Computed values

crystal	system	functional	remark	result
Sn on Ti's site in amorphous Ti42C17N41	mean over sites	RPBE on r2SCAN geometries	not checked against measurements; a learned potential made the glass	E_sub (vs. bulk Sn and bulk Ti) 5.22 eV
O-doped Ta(110) (one substitutional O in the topmost layer)	O moves off-site on relaxation	r2SCAN+rVV10 on rescaled rev-vdW-DF2 geometries	the same calculation in rev-vdW-DF2 missed its lab check on pure metals; metastable, as the impurity lies lower away from the site	E_sub (O from H2O(g) − H2(g), Ta to Ta(s)) -1.50 eV; E_seg (vs. equivalent site 4.6 Å deep, negative when this site is preferred) -1.84 eV
W in place of one Si atom 3.1 Å below the Si-terminated C54-TiSi2(111) surface	axes a < b < c	r2SCAN+rVV10 on rescaled rev-vdW-DF2 geometries	the same calculation in rev-vdW-DF2 missed its lab check on pure metals; the clean surface is partly reconstructed	E_sub (W replacing Si, solid W and Si as references) 1.43 eV; E_seg (vs. equivalent site 4.4 Å deep, negative when this site is preferred) -0.58 eV
Sn substituting for one Si atom at a depth of 0.4 Å in Si-terminated NbSi2(10-12)	-	r2SCAN+rVV10 on rescaled rev-vdW-DF2 geometries	the same calculation in rev-vdW-DF2 missed its lab check on pure metals	Sn-for-Si substitution energy vs. α-Sn(s) and Si(s) -0.19 eV; E_seg (vs. equivalent site 4.1 Å deep, negative when this site is preferred) -1.69 eV
substitutional Si at a site 0.3 Å below the Ru(10-11) surface	-	rev-vdW-DF2	this method missed its lab check on pure metals	E_sub (Si replacing Ru, solid Si and Ru as references) -1.56 eV; E_seg (vs. equivalent site 4.4 Å deep, negative when this site is preferred) -1.21 eV
O in place of one Ni atom 2.1 Å below the Al/Ni-terminated NiAl(110) surface	O relaxes off the site	BEEF-vdW on rescaled rev-vdW-DF2 geometries	the same calculation in rev-vdW-DF2 missed its lab check on pure metals; metastable, as the impurity lies lower away from the site	substitution energy E_sub with μ_O = E(H2O) − E(H2) in the gas phase and μ_Ni from FM bulk Ni 1.41 eV; E_seg (vs. equivalent site 4.2 Å deep, negative when this site is preferred) -0.07 eV
substitutional Cl at a site 5.2 Å below the Mo(111) surface	-	r2SCAN+rVV10 on rescaled rev-vdW-DF2 geometries	the same calculation in rev-vdW-DF2 missed its lab check on pure metals	substitution energy ΔE_sub (Cl source: HCl gas minus 0.5 H2, Mo sink: solid Mo) 4.38 eV
one silver atom incorporated in delta-phase Ni2Si at the nickel lattice site 3.8 Å below the (100) surface terminated by nickel	lattice parameters b < a < c	RPBE on rescaled rev-vdW-DF2 geometries	the same calculation in rev-vdW-DF2 missed its lab check on pure metals; the clean slab may be magnetic	reaction energy for substituting Ag for Ni, consuming solid Ag and forming ferromagnetic solid Ni 1.98 eV
O in place of one Ni atom in the top plane of the ferromagnetic Ni(100) surface	O relaxes off the site	r2SCAN+rVV10 on rescaled rev-vdW-DF2 geometries	the same calculation in rev-vdW-DF2 missed its lab check on pure metals	substitution energy E_sub with μ_O = E(H2O) − E(H2) in the gas phase and μ_Ni from FM bulk Ni -0.08 eV; E_seg (vs. equivalent site 5.2 Å deep, negative when this site is preferred) -3.08 eV
substitutional Hf on one Al site 4.7 Å below the Al-terminated θ-CuAl2(001) surface	-	RPBE on rescaled rev-vdW-DF2 geometries	the same calculation in rev-vdW-DF2 missed its lab check on pure metals	E_sub (Hf replacing Al, solid Hf and Al as references) -0.31 eV
substitutional H at the Sc site 2.6 Å below the Al/Sc-terminated Al3Sc(111) surface	H sits at the side of the vacancy, whose formation is included	r2SCAN+rVV10 on rescaled rev-vdW-DF2 geometries	the same calculation in rev-vdW-DF2 missed its lab check on pure metals; metastable, as the impurity lies lower away from the site	substitution energy (H taken from gaseous ½ H2, Sc returned to solid Sc) 2.67 eV; E_seg (vs. equivalent site 4.9 Å deep, negative when this site is preferred) -0.44 eV
O in place of one Si atom 5.3 Å below the Si-terminated ZrSi2(021) surface	axes c < a < b, O relaxes off the site	rev-vdW-DF2	this method missed its lab check on pure metals	E_sub (O from H2O(g) − H2(g), Si to Si(s)) 1.89 eV
As substituting for one Al atom at a depth of 4.0 Å in Al-terminated Al3Ti(110)	-	RPBE on rescaled rev-vdW-DF2 geometries	the same calculation in rev-vdW-DF2 missed its lab check on pure metals	As-on-Al defect formation energy E_f (chemical potentials: gas-phase AsH3 − 3/2 H2 for As, elemental solid for Al) -0.63 eV
substitutional Hf at a top-layer Si site of the Si-terminated NiSi2(111) surface	-	RPBE on rescaled rev-vdW-DF2 geometries	the same calculation in rev-vdW-DF2 missed its lab check on pure metals	E_sub (Hf replacing Si, solid Hf and Si as references) 0.53 eV; E_seg (vs. equivalent site 4.6 Å deep, negative when this site is preferred) 0.46 eV
substitutional W at a top-layer Al site of the Al-terminated Al3Ta(110) surface	-	BEEF-vdW on rescaled rev-vdW-DF2 geometries	the same calculation in rev-vdW-DF2 missed its lab check on pure metals	E_sub (W replacing Al, solid W and Al as references) 2.61 eV; E_seg (vs. equivalent site 5.3 Å deep, negative when this site is preferred) 0.79 eV
substitutional Al at a site 1.8 Å below the Ir(100) surface	-	BEEF-vdW on rescaled rev-vdW-DF2 geometries	the same calculation in rev-vdW-DF2 missed its lab check on pure metals; the real surface reconstructs, unlike this one	E_sub (Al replacing Ir, solid Al and Ir as references) -1.56 eV; E_seg (vs. equivalent site 3.8 Å deep, negative when this site is preferred) -0.25 eV
substitutional Ga at a site 2.1 Å below the Cu(111) surface	-	RPBE on rescaled rev-vdW-DF2 geometries	the same calculation in rev-vdW-DF2 missed its lab check on pure metals	Ga-on-Cu defect formation energy E_f (chemical potentials: gas-phase GaH3 − 3/2 H2 for Ga, elemental solid for Cu) -1.45 eV; E_seg (vs. equivalent site 4.1 Å deep, negative when this site is preferred) 0.06 eV
Ta substituting for one Ru atom at a depth of 0.2 Å in Ru/Si-terminated RuSi(110) (CsCl structure)	-	r2SCAN+rVV10 on rescaled rev-vdW-DF2 geometries	the same calculation in rev-vdW-DF2 missed its lab check on pure metals	E_sub (Ta replacing Ru, solid Ta and Ru as references) 1.01 eV; E_seg (vs. equivalent site 4.2 Å deep, negative when this site is preferred) -1.30 eV
stepped Rh(211) with one Rh atom at a depth of 2.2 Å replaced by N	N moves off-site on relaxation	BEEF-vdW on rescaled rev-vdW-DF2 geometries	the same calculation in rev-vdW-DF2 missed its lab check on pure metals; metastable, as a structure with a displaced host atom lies lower	N-on-Rh defect formation energy E_f (chemical potentials: gas-phase NH3 − 3/2 H2 for N, elemental solid for Rh) 1.96 eV; E_seg (vs. equivalent site 4.5 Å deep, negative when this site is preferred) -1.61 eV
one arsenic atom replacing aluminum in the outermost plane of the aluminum-terminated (110) face of gamma-TiAl	Miller indices refer to the four-atom cell	r2SCAN+rVV10 on rescaled rev-vdW-DF2 geometries	the same calculation in rev-vdW-DF2 missed its lab check on pure metals; the slab may have a lower magnetic state	As-on-Al defect formation energy E_f (chemical potentials: gas-phase AsH3 − 3/2 H2 for As, elemental solid for Al) -1.92 eV; E_seg (vs. equivalent site 5.5 Å deep, negative when this site is preferred) -0.93 eV
Br in place of one Pd atom 1.9 Å below the Pd(100) surface	Br relaxes off the site	r2SCAN+rVV10 on rescaled rev-vdW-DF2 geometries	the same calculation in rev-vdW-DF2 missed its lab check on pure metals; metastable, as the impurity lies over 1 eV lower away from the site	substitution energy ΔE_sub (Br source: HBr gas minus 0.5 H2, Pd sink: solid Pd) 1.08 eV; E_seg (vs. equivalent site 3.9 Å deep, negative when this site is preferred) -0.43 eV
substitutional Na on the Ta site in amorphous Ru50Ta50	averaged over sites	PBEsol on r2SCAN geometries	not checked against measurements; a learned potential made the glass; only 2 sites gave a value	E_sub (vs. bulk Na and bulk Ta) 2.82 eV
Sb substituting for one Si atom at a depth of 4.5 Å in Si-terminated IrSi(011)	lattice parameters b < a < c	BEEF-vdW on rescaled rev-vdW-DF2 geometries	the same calculation in rev-vdW-DF2 missed its lab check on pure metals; a whole plane shifted sideways, so it may depend on the slab's size	Sb-on-Si defect formation energy E_f (chemical potentials: gas-phase SbH3 − 3/2 H2 for Sb, elemental solid for Si) 0.14 eV
substitutional I at the Co site 0.1 Å below the Co/Si-terminated CoSi(100) surface	I moves off-site on relaxation	rev-vdW-DF2	this method missed its lab check on pure metals; the clean slab may be magnetic; metastable, as the impurity lies lower away from the site	ΔE_sub for μ(I) = E(HI gas) − ½ E(H2 gas) and μ(Co) = E(FM solid Co) -0.38 eV